According to rev-vdW-DF2, Mo(CH2CHCHCH2)3 adsorbed on Mo(110) precovered with 11.4 O per nm² (1.75 nm² cell) (remark: the layer has a lower arrangement that the search missed) has a smallest bond length between C of the adsorbate and Mo of the surface of 2.29 angstrom, a r_max(Mo–C), adsorbate-internal bonds of 2.36 angstrom and a longest carbon-carbon bond length in the adsorbate of 1.50 angstrom.

According to HSE06 hybrid DFT, the Zn_Si-Co_i complex in diamond cubic elemental silicon (charge -1, spin 1, about C3v symmetry, nucleus: Si with 4 Si at 2.34 to 2.37 Å, 4.44 Å from the atom with the most spin, mean of 6 alike) (remark: the isotropic part lacks core polarization) has a ²⁹Si HFC A_xx (principal value of smallest magnitude) of -4.64 MHz, a ²⁹Si principal hyperfine coupling constant (intermediate in magnitude) of -4.94 MHz and a ²⁹Si A-tensor eigenvalue of greatest magnitude of -6.01 MHz.

According to r²SCAN+rVV10//rev-vdW-DF2, the reaction RuCl2(CO)3* → RuCl(CO)3* + Cl* on Ru(0001) precovered with 7.9 O per nm² (1.02 nm² cell) (remark: the same calculation in rev-vdW-DF2 missed its lab check on clean surfaces' barriers; the barrier may be too high, as the path starts above the reactants' lowest state) has an E_TS − E_IS, with the adsorbed reactant as initial state of 0.82 eV, a transition-state energy referenced to the vapour-phase reactant of -2.57 eV and a change in transition-state energy from the clean surface, with both energies relative to the gas of 2.78 eV.

At the r²SCAN+rVV10 on rev-vdW-DF2 geometries level, an ordered monolayer of the carboxylic acid C7H6O2 (R-COOH → RCOO* + ½ H2, R = phenyl) on bare Rh(111) substrate (3.22 molecules per nm², 1 per cell) (remark: this kind of calculation missed its lab check; such changes were mostly too negative) shows a work function difference (coated minus uncoated) of -1.53 eV.

According to r²SCAN molecular dynamics, the recoil ejection of Si(CH3)3 from the surface of SiO2 (α-cristobalite) (101) with 2.4 (CH3)3SiO– and 2.4 OH per nm² (kick along the outward normal to the group Si(CH3)3 as a whole, which has 1 Si-O bond to the surface and whose Si lies 2.25 Å below the highest atom, 1.63 nm² cell at 0 K, one trajectory after a recoil of 9.128 eV) has a restoring force on the Si(CH3)3 group at t = 11.8 fs of 4.24 eV/Å, a restoring force on the Si(CH3)3 group at t = 23.8 fs of 3.84 eV/Å, a restoring force on the Si(CH3)3 group at t = 37.3 fs of 2.91 eV/Å, a restoring force on the Si(CH3)3 group at t = 55.3 fs of 1.79 eV/Å, a restoring force on the Si(CH3)3 group at t = 74.8 fs of 0.98 eV/Å and a restoring force on the Si(CH3)3 group at t = 98.8 fs of 0.44 eV/Å.

According to RPBE//r²SCAN+rVV10, the ligand transfer F* + TiCl4 → Cl* + TiFCl3, which hands Cl to a top Al atom (originally bonded to 3 O and 3 F; already with 2 Cl in place of as many F) on fluorinated α-Al2O3(0001), with 15.3 F per nm² (1.37 nm² cell) (remark: r2SCAN+rVV10 missed its lab check on barriers; a higher saddle may lie on the way; a lower path may exist; a surface atom is also pulled from its site; the saddle may be that of another motion) has a ΔE‡ from an intermediate of 1.41 eV, a transition-state energy relative to the separated reactants of 1.53 eV and an energy barrier of the back reaction from the adsorbed products of 1.49 eV.

At the HISS level, one added water molecule (whole or as two hydroxyls) in amorphous Ga-Zn oxide (Ga:Zn = 1:2) (at a site beside a void where it rests at charge 0 as two hydroxyls, with O bonded to Ga at 1.92 Å, Zn at 2.00 Å, Zn at 2.19 Å, and O bonded to Ga at 1.86 Å, Zn at 1.95 Å, Fermi level at the conduction band minimum, against water vapour) (remark: a learned potential made the glass; not checked against measurements, and a related check on crystals missed; without dispersion; one site in one model) shows an E^f (q = 0) of -1.19 eV.

At the harmonic transition-state theory on r²SCAN+rVV10//rev-vdW-DF2 level, CH2C* → CHC* + H* on Al/Ru-terminated RuAl(110) (remark: the same calculation in rev-vdW-DF2 missed its lab check on barriers; the slab's lower magnetic state isn't used) shows a log10 of the forward rate coefficient in s⁻¹ at 200 °C of 6.6, a log10 of the forward rate coefficient in s⁻¹ at 300 °C of 7.8, a log10 of the forward rate coefficient in s⁻¹ at 400 °C of 8.7 and a log10 of the reverse rate coefficient in s⁻¹ per surface site at 300 °C, for unit coverages of the reacting species of 5.5.